Calculated properties

When Ti5MnPt6 (space group Immm) is calculated with r2SCAN + SOC, the magnetic anisotropy constant is 1.09 MJ/m³ and the magnetic anisotropy energy is 1.2 meV per magnetic atom. When MgVO3 (space group P-1) is calculated with r2SCAN+U, the electron mass (at 9° from c) is 5.1 m_e, the electron mass (at 19° from [11−1]) is 26 m_e and the electron mass (at 16° from the normal to the ac plane) is 38 m_e. We ran DFT (r2SCAN) on 197Au Mössbauer spectroscopy of CaAuZn2Si (space group I4mm) and found that its quadrupole splitting (Au) is -2.19 mm/s, its field gradient Vzz (Au) is -20.7 ×10²¹ V/m² and its field gradient's asymmetry (Au) is 0.00. When Ta4Nb4Au (space group I4/mmm) is calculated with DFT (r2SCAN), the field gradient Vzz (Au) is 8.52 ×10²¹ V/m², the field gradient's asymmetry (Au) is 0.00, the quadrupole coupling size (Au) is 113 MHz and the highest NQR line (Au) is 56.3 MHz. When La2IrPd3Sb4 (space group P-4m2) is calculated with DFT (r2SCAN), the field gradient Vzz (Ir) is -11.0 ×10²¹ V/m² and the field gradient's asymmetry (Ir) is 0.00. When RbKBiF6 (space group P-31c) is calculated with hybrid DFT (HSE06), the theoretical least direct gap is 1.63 eV and the theoretical band gap with spin-orbit coupling is 1.54 eV. When Nb2Co2Pt (space group P4/mbm) is calculated with DFT (r2SCAN), the field gradient Vzz (Pt) is 16.3 ×10²¹ V/m² and the field gradient's asymmetry (Pt) is 0.00. When KLuFeS3 (space group Cm) is calculated with r2SCAN shifted to the HSE06 gap, the theoretical onset above band gap is 0.01 eV, the onset of direct absorption at 10 per μm is 1.87 eV, the direct absorption at 589 nm is 6.4 per μm and the efficiency of an ideal solar cell 0.5 μm thick by direct absorption is 24.4 %. We ran r2SCAN + SOC on BiAlIrO6 (space group P-31c) and found that its orbital moments (spins along [0.20 0 1], Ir) is -0.016 μB, its orbital moments (spins along [0.20 0 1], O) is 0.012 μB, its orbital moments (spins along [1 0 −0.05], Ir) is 0.011 μB and its orbital moments (spins along [1 0 −0.05], O) is 0.009 μB. We ran r2SCAN+rVV10 with HSE06 band edges on cubic GaN (110) grown on cubic PbS (100) (remark: this method missed its lab check) and found that its conduction offset (film less substrate) is 1.26 eV. We ran DFT (r2SCAN) on RhIrZn6 (space group Pmm2) and found that its field gradient's asymmetry (Rh) is 0.27, its field gradient Vzz (Ir) is -5.28 ×10²¹ V/m², its field gradient's asymmetry (Ir) is 0.07, its quadrupole coupling size (Ir) is 104 MHz and its highest NQR line (Ir) is 52.1 MHz. We ran G₀W₀@PBE on pyrite FeS2 (space group Pa-3) (on the r2SCAN structure) and found that its theoretical least direct gap is 0.82 eV. We ran r2SCAN + SOC on SrCrF6 (space group R-3) and found that its orbital moments (spins along [−0.46 1 0], Cr) is -0.042 μB. We ran r2SCAN + SOC on Ni2Pt2Cu3 (space group C2/m) and found that its orbital moments (spins along [0.63 0 1], Ni) is -0.002 μB, its orbital moments (spins along [0.63 0 1], Pt) is 0.084 μB and its orbital moments (spins along b, Ni) is 0.019 μB. When Sb-Se-Ge glass (33 at.% Se and 17 at.% Ge, balance Sb) is calculated with r2SCAN with HSE06's shift (remark: a learned potential made the glass; this method failed a lab check: Tauc gap, between like materials), the theoretical Tauc gap is 0.519 eV. We ran DFT (r2SCAN) on VCrPd4 (space group P4/mmm) and found that its states at the Fermi level per eV per atom of its element (V 3d) is 1.86, its states at the Fermi level per eV per atom of its element (Cr 3d) is 1.09 and its states at the Fermi level per eV per atom of its element (Pd 4d) is 0.55. We ran r2SCAN+rVV10 on K2Tl2Te2Se (space group C2/m) and found that its field gradient Vzz (Tl) is -19.7 ×10²¹ V/m². When 193Ir Mössbauer spectroscopy of RuIrZn6 (space group Pmm2) is calculated with DFT (r2SCAN), the quadrupole splitting (Ir) is -0.92 mm/s, the field gradient Vzz (Ir) is -5.95 ×10²¹ V/m² and the field gradient's asymmetry (Ir) is 0.19. We ran r2SCAN+rVV10 on 197Au Mössbauer spectroscopy of AuBrF2 (space group Pnna) and found that its quadrupole splitting (Au) is -0.90 mm/s, its field gradient Vzz (Au) is -8.49 ×10²¹ V/m² and its field gradient's asymmetry (Au) is 0.07. When a Mn dopant on an Al site in Ca3Al2N4 (space group C2/c) (in the growth that favours it most) is calculated with r2SCAN with HSE06 band edges, the formation energy with Fermi level at valence band top (charge +1) is -0.61 eV and the formation energy with Fermi level at valence band top (charge 0) is 1.10 eV. When CoZr6Cl15 (space group Im-3m) (at 300 K) is calculated with DFT (r2SCAN), the frequency below which heat is carried in 100 nm grains (50%) is 37 cm-1 and the frequency below which heat is carried in 100 nm grains (90%) is 167 cm-1. When MoS2Cl3 (space group P21/c) is calculated with r2SCAN+U+rVV10 shifted to the HSE06 gap, the refractive index at long wavelengths is 2.48, the electronic permittivity is 6.13, the refractive index at 589 nm is 2.77, the birefringence at long wavelengths is 0.139, the birefringence at 589 nm is 0.244 and the onset of direct absorption at 1 per μm is 2.37 eV. When a rhombohedral CuRhO2 (10-14)/cubic BAs (110) stack is calculated with r2SCAN+rVV10, the work of separation is 1.52 J/m² and the interface dipole is 0.69 eV. When interstitial Al in Li3AlN2 (space group Ia-3) (in the growth that favours it most) is calculated with r2SCAN with HSE06 band edges (remark: further charges may be stable), the formation energy with Fermi level at valence band top (charge +3) is -3.45 eV and the formation energy with Fermi level at valence band top (charge +2) is -0.19 eV.